(111) Cr3RhN surface (Pm-3m)
functional: PBEsol
E_surf: 2.84 J m-2